Computed values

LAK on r2SCAN geometries gives an H atom (neighbours In at 1.82 Å (which has 5 O), In at 1.94 Å (5 O); nearest O at 2.36 and 2.54 Å) at interstitial H (charge -1; as H on metal; nearest metals In at 1.8 Å, In at 1.9 Å, Ga at 2.8 Å, In at 3.1 Å and In at 3.4 Å) in a-InGaO (In:Ga = 3:1) (remark: such values missed their lab check, which had only other elements; a learned potential made the glass; usually not the lowest form at this charge) a ²H quadrupolar coupling constant (C_Q) of 0.079 MHz and a quadrupole asymmetry parameter η of 0.07.
r2SCAN gives an H atom (neighbours Ga at 1.66 Å (which has 4 O), Zn at 1.83 Å (3 O), In at 2.30 Å (5 O); nearest O at 2.43 and 2.46 Å) at an O vacancy holding one H (charge -1; as H on metal; the missing O was bonded to 2 In, 1 Ga and 1 Zn; nearest metals Zn at 1.8 Å, Ga at 2.0 Å, In at 2.2 Å, In at 2.6 Å and In at 3.3 Å) in amorphous In-Ga-Zn-O (In:Ga:Zn = 3:2:1) (remark: such values missed their lab check, which had only other elements; a learned potential made the glass; it may ionize in a larger cell; metals trap two of the electrons, and in HSE06 such forms are almost never as stable as charge +1; includes a lasting rearrangement of the glass) a ²H quadrupolar coupling constant (C_Q) of 0.066 MHz and a quadrupole asymmetry parameter η of 0.45.
LAK on r2SCAN geometries predicts that an H atom (of a hydroxyl; nearest O at 0.972 and 2.15 Å; its O has Zn at 1.90 Å (which has 4 O), In at 2.14 Å (5 O)) at interstitial H (charge +1; as a hydroxyl; nearest metals Zn at 2.5 Å, In at 2.7 Å, Zn at 3.0 Å, Zn at 3.1 Å and Ga at 3.4 Å) in a-InGaZnO₄ (low density, 5.24 g/cc) (remark: such values missed their lab check, which had only other elements; a learned potential made the glass; includes a lasting rearrangement of the glass) has a ²H quadrupolar coupling constant (C_Q) of 0.277 MHz and a quadrupole asymmetry parameter η of 0.09.
r2SCAN gives an H atom (of a hydroxyl; nearest O at 0.971 and 2.02 Å; its O has Ga at 1.88 Å (which has 5 O), Ga at 1.88 Å (4 O)) at interstitial H (charge +1; as a hydroxyl; nearest metals Ga at 2.4 Å, Ga at 2.5 Å, Ga at 2.7 Å, Ga at 2.7 Å and In at 3.5 Å) in a-InGaO (In:Ga = 1:5) (remark: such values missed their lab check, which had only other elements; a learned potential made the glass; includes a lasting rearrangement of the glass) a ²H quadrupolar coupling constant (C_Q) of 0.275 MHz and a quadrupole asymmetry parameter η of 0.08.
r2SCAN predicts that an H atom (neighbours In at 1.78 Å (which has 5 O), In at 2.27 Å (5 O); nearest O at 2.46 and 2.52 Å) at interstitial H (charge -1; as H on metal; nearest metals In at 1.8 Å, In at 2.3 Å, In at 2.5 Å, In at 3.1 Å and In at 3.1 Å) in a-InZnO (In:Zn = 5:1) (remark: such values missed their lab check, which had only other elements; a learned potential made the glass; usually not the lowest form at this charge; includes a lasting rearrangement of the glass) has a ²H quadrupolar coupling constant (C_Q) of 0.052 MHz and a quadrupole asymmetry parameter η of 0.31.
HSE06 on r2SCAN geometries predicts that an H atom (neighbours In at 1.77 Å (which has 5 O), In at 1.90 Å (5 O); nearest O at 2.20 and 2.55 Å) at interstitial H (charge -1; as H on metal; nearest metals In at 1.8 Å, In at 1.9 Å, In at 2.8 Å, Ga at 3.1 Å and In at 3.5 Å) in amorphous In-Ga-Zn-O (In:Ga:Zn = 5:1:6) (remark: such values missed their lab check, which had only other elements; a learned potential made the glass; usually not the lowest form at this charge; includes a lasting rearrangement of the glass) has a ²H quadrupolar coupling constant (C_Q) of 0.068 MHz and a quadrupole asymmetry parameter η of 0.30.
HSE06 on r2SCAN geometries predicts that an H atom (neighbours Ga at 1.60 Å (which has 3 O), Zn at 1.84 Å (4 O); nearest O at 2.45 and 2.48 Å) at interstitial H (charge -1; as H on metal; nearest metals Ga at 1.6 Å, Zn at 1.8 Å, In at 2.5 Å, Zn at 2.7 Å and Ga at 3.1 Å) in amorphous In-Ga-Zn oxide (In:Ga:Zn = 4:1:1) (remark: such values missed their lab check, which had only other elements; a learned potential made the glass; usually not the lowest form at this charge; includes a lasting rearrangement of the glass) has a ²H quadrupolar coupling constant (C_Q) of 0.081 MHz and a quadrupole asymmetry parameter η of 0.25.
HSE06 on r2SCAN geometries predicts that an H atom (of a hydroxyl; nearest O at 1.003 and 1.60 Å; its O has Ga at 1.93 Å (which has 4 O), Ga at 1.98 Å (5 O)) at interstitial H (charge +1; as a hydroxyl; nearest metals Ga at 2.3 Å, Ga at 2.4 Å, Ga at 2.7 Å, Ga at 3.0 Å and Ga at 3.0 Å) in amorphous In-Ga-Zn oxide (In:Ga:Zn = 1:4:1) (remark: such values missed their lab check, which had only other elements; a learned potential made the glass) has a ²H quadrupolar coupling constant (C_Q) of 0.186 MHz and a quadrupole asymmetry parameter η of 0.10.
LAK on r2SCAN geometries predicts that an H atom (neighbours Zn at 1.62 Å (which has 3 O), Zn at 1.80 Å (4 O); nearest O at 2.51 and 2.73 Å) at interstitial H (charge -1; as H on metal; nearest metals Zn at 1.6 Å, Zn at 1.8 Å, Zn at 3.0 Å, Zn at 3.0 Å and Zn at 3.2 Å) in a-GaZnO (Ga:Zn = 1:5) (remark: such values missed their lab check, which had only other elements; a learned potential made the glass; usually not the lowest form at this charge) has a ²H quadrupolar coupling constant (C_Q) of 0.063 MHz and a quadrupole asymmetry parameter η of 0.32.
LAK on r2SCAN geometries predicts that an H atom (neighbours In at 1.90 Å (which has 5 O), In at 2.29 Å (5 O), In at 2.33 Å (5 O); nearest O at 2.61 and 2.62 Å) at an O vacancy holding one H (charge +1; as H on metal; the missing O was bonded to 4 In; nearest metals In at 2.2 Å, In at 2.2 Å, In at 2.4 Å, In at 2.6 Å and In at 3.6 Å) in amorphous In-Ga oxide (In:Ga = 2:1) (remark: such values missed their lab check, which had only other elements; a learned potential made the glass) has a ²H quadrupolar coupling constant (C_Q) of 0.033 MHz and a quadrupole asymmetry parameter η of 0.62.
r2SCAN gives an H atom (of a hydroxyl; nearest O at 0.969 and 2.12 Å; its O has Zn at 1.98 Å (which has 4 O), In at 2.23 Å (6 O), In at 2.27 Å (6 O)) at an O vacancy holding two H (charge +2; as one H on metal and a hydroxyl; the missing O was bonded to 3 In and 1 Zn; nearest metals In at 2.1 Å, In at 2.1 Å, In at 2.6 Å, Zn at 2.9 Å and In at 3.2 Å) in a-InZnO (In:Zn = 2:1) (remark: such values missed their lab check, which had only other elements; a learned potential made the glass) a ²H quadrupolar coupling constant (C_Q) of 0.290 MHz and a quadrupole asymmetry parameter η of 0.04.
HSE06 on r2SCAN geometries gives an H atom (neighbours Zn at 1.64 Å (which has 3 O), Zn at 1.67 Å (4 O); nearest O at 2.63 and 2.77 Å) at interstitial H (charge -1; as H on metal; nearest metals Zn at 1.6 Å, Zn at 1.7 Å, Ga at 3.0 Å, Ga at 3.1 Å and Zn at 3.6 Å) in amorphous In-Ga-Zn-O (In:Ga:Zn = 1:1:4) (remark: such values missed their lab check, which had only other elements; a learned potential made the glass; usually not the lowest form at this charge) a ²H quadrupolar coupling constant (C_Q) of 0.073 MHz and a quadrupole asymmetry parameter η of 0.35.
HSE06 on r2SCAN geometries predicts that an H atom (neighbours Zn at 1.67 Å (which has 3 O), In at 1.93 Å (5 O); nearest O at 2.71 and 2.79 Å) at an O vacancy holding two H (charge 0; as two H on metals; the missing O was bonded to 3 In; nearest metals In at 1.9 Å, In at 2.3 Å, In at 2.4 Å, Zn at 3.2 Å and Zn at 3.3 Å) in a-InZnO (In:Zn = 1:1) (remark: such values missed their lab check, which had only other elements; a learned potential made the glass; includes a lasting rearrangement of the glass) has a ²H quadrupolar coupling constant (C_Q) of 0.065 MHz and a quadrupole asymmetry parameter η of 0.29.
LAK on r2SCAN geometries predicts that an H atom (neighbours Ga at 1.53 Å (which has 3 O); nearest O at 2.65 and 2.73 Å) at an O vacancy holding one H (charge -1; as H on metal; the missing O was bonded to 3 Ga; nearest metals Ga at 1.9 Å, Ga at 1.9 Å, Ga at 2.0 Å, Ga at 2.6 Å and Ga at 3.2 Å) in amorphous Ga2O3 (remark: such values missed their lab check, which had only other elements; a learned potential made the glass; metals trap two of the electrons) has a ²H quadrupolar coupling constant (C_Q) of 0.094 MHz and a quadrupole asymmetry parameter η of 0.05.
HSE06 on r2SCAN geometries predicts that an H atom (neighbours Ga at 1.58 Å (which has 3 O), Zn at 1.85 Å (4 O); nearest O at 2.45 and 2.61 Å) at interstitial H (charge -1; as H on metal; nearest metals Ga at 1.6 Å, Zn at 1.9 Å, Ga at 3.0 Å, Ga at 3.2 Å and Ga at 3.2 Å) in a-GaZnO (Ga:Zn = 5:1) (remark: such values missed their lab check, which had only other elements; a learned potential made the glass; usually not the lowest form at this charge) has a ²H quadrupolar coupling constant (C_Q) of 0.085 MHz and a quadrupole asymmetry parameter η of 0.17.
LAK on r2SCAN geometries predicts that an H atom (of a hydroxyl; nearest O at 0.967 and 2.14 Å; its O has Zn at 2.01 Å (which has 5 O), Ga at 2.06 Å (6 O)) at interstitial H (charge -1; as a hydroxyl; nearest metals Zn at 2.5 Å, Ga at 2.5 Å, Zn at 2.5 Å, Ga at 2.7 Å and Zn at 3.0 Å) in amorphous In-Ga-Zn-O (In:Ga:Zn = 1:3:6) (remark: such values missed their lab check, which had only other elements; a learned potential made the glass; metals trap two of the electrons, and in HSE06 such forms are almost never as stable as charge +1; includes a lasting rearrangement of the glass) has a ²H quadrupolar coupling constant (C_Q) of 0.296 MHz and a quadrupole asymmetry parameter η of 0.06.
r2SCAN predicts that an H atom (neighbours Zn at 1.69 Å (which has 4 O), In at 1.91 Å (4 O); nearest O at 2.51 and 2.69 Å) at an O vacancy holding one H (charge -1; as H on metal; the missing O was bonded to 1 In, 1 Ga and 1 Zn; nearest metals In at 1.8 Å, Zn at 2.1 Å, Ga at 2.3 Å, In at 3.2 Å and In at 3.3 Å) in amorphous In-Ga-Zn-O (In:Ga:Zn = 2:3:1) (remark: such values missed their lab check, which had only other elements; a learned potential made the glass; it may ionize in a larger cell; metals trap two of the electrons, and in HSE06 such forms are almost never as stable as charge +1; includes a lasting rearrangement of the glass) has a ²H quadrupolar coupling constant (C_Q) of 0.059 MHz and a quadrupole asymmetry parameter η of 0.27.
r2SCAN predicts that an H atom (neighbours Ga at 1.61 Å (which has 4 O), Ga at 1.84 Å (4 O); nearest O at 2.28 and 2.45 Å) at an O vacancy holding two H (charge 0; as two H on metals; the missing O was bonded to 3 Ga; nearest metals Ga at 1.9 Å, Ga at 2.3 Å, Ga at 2.7 Å, Ga at 3.0 Å and Ga at 3.3 Å) in a-InGaO (In:Ga = 1:2) (remark: such values missed their lab check, which had only other elements; a learned potential made the glass; includes a lasting rearrangement of the glass) has a ²H quadrupolar coupling constant (C_Q) of 0.079 MHz and a quadrupole asymmetry parameter η of 0.28.
HSE06 on r2SCAN geometries predicts that an H atom (neighbours Zn at 1.61 Å (which has 3 O), In at 2.03 Å (3 O); nearest O at 2.44 and 2.50 Å) at an O vacancy with one H 2.7 Å away (charge -1; as H on metal; the missing O was bonded to 2 In and 1 Ga; the metals nearest to the vacant site are In at 1.5 Å, Ga at 1.7 Å, In at 2.9 Å, Zn at 3.2 Å and In at 3.3 Å) in amorphous In-Ga-Zn-O (In:Ga:Zn = 3:1:1) (remark: such values missed their lab check, which had only other elements; a learned potential made the glass; metals trap two of the electrons, and in HSE06 such forms are almost never as stable as charge +1; includes a lasting rearrangement of the glass) has a ²H quadrupolar coupling constant (C_Q) of 0.056 MHz and a quadrupole asymmetry parameter η of 0.38.
r2SCAN gives an H atom (neighbours Ga at 1.71 Å (which has 3 O), Ga at 1.80 Å (3 O); nearest O at 2.77 and 2.83 Å) at an O vacancy holding two H (charge +2; as one H on metal and a hydroxyl; the missing O was bonded to 2 Ga and 1 Zn; nearest metals Ga at 1.9 Å, Ga at 1.9 Å, Ga at 3.5 Å, Zn at 3.8 Å and Ga at 3.8 Å) in amorphous Ga-Zn oxide (Ga:Zn = 1:1) (remark: such values missed their lab check, which had only other elements; a learned potential made the glass; includes a lasting rearrangement of the glass) a ²H quadrupolar coupling constant (C_Q) of 0.066 MHz and a quadrupole asymmetry parameter η of 0.26.
HSE06 on r2SCAN geometries gives an H atom (neighbours Zn at 1.62 Å (which has 3 O), Zn at 1.85 Å (4 O); nearest O at 2.64 and 2.67 Å) at an O vacancy with one H 2.8 Å away (charge -1; as H on metal; the missing O was bonded to 3 Ga; the metals nearest to the vacant site are Ga at 1.5 Å, Ga at 1.6 Å, Ga at 2.5 Å, Zn at 3.3 Å and Zn at 3.7 Å) in a-GaZnO (Ga:Zn = 1:2) (remark: such values missed their lab check, which had only other elements; a learned potential made the glass; metals trap two of the electrons, and in HSE06 such forms are almost never as stable as charge +1) a ²H quadrupolar coupling constant (C_Q) of 0.048 MHz and a quadrupole asymmetry parameter η of 0.64.
r2SCAN gives an H atom (neighbours Zn at 1.63 Å (which has 3 O), Zn at 1.73 Å (4 O); nearest O at 2.56 and 2.58 Å) at two interstitial H from a split H2 (charge 0; as one H on metal and a hydroxyl; the metals nearest to either H are Zn at 1.6 Å, Zn at 1.7 Å, Zn at 2.5 Å, Zn at 2.5 Å and In at 2.7 Å) in amorphous In-Zn oxide (In:Zn = 1:3) (remark: such values missed their lab check, which had only other elements; a learned potential made the glass; includes a lasting rearrangement of the glass) a ²H quadrupolar coupling constant (C_Q) of 0.085 MHz and a quadrupole asymmetry parameter η of 0.03.
r2SCAN gives an H atom (neighbours Zn at 1.64 Å (which has 3 O), Zn at 1.68 Å (3 O); nearest O at 2.86 and 2.89 Å) at an O vacancy holding two H (charge 0; as two H on metals; the missing O was bonded to 1 Ga and 3 Zn; nearest metals Zn at 1.9 Å, Zn at 2.0 Å, Zn at 2.5 Å, Ga at 3.2 Å and Zn at 3.3 Å) in amorphous In-Ga-Zn-O (In:Ga:Zn = 2:1:3) (remark: such values missed their lab check, which had only other elements; a learned potential made the glass) a ²H quadrupolar coupling constant (C_Q) of 0.055 MHz and a quadrupole asymmetry parameter η of 0.72.
HSE06 on r2SCAN geometries gives an H atom (neighbours Ga at 1.63 Å (which has 4 O); nearest O at 2.56 and 2.61 Å) at interstitial H (charge -1; as H on metal; nearest metals Ga at 1.6 Å, In at 2.9 Å, In at 3.1 Å, Zn at 3.2 Å and In at 3.3 Å) in amorphous In-Ga-Zn-O (In:Ga:Zn = 10:1:1) (remark: such values missed their lab check, which had only other elements; a learned potential made the glass; the structure isn't a minimum in HSE06; usually not the lowest form at this charge) a ²H quadrupolar coupling constant (C_Q) of 0.060 MHz and a quadrupole asymmetry parameter η of 0.04.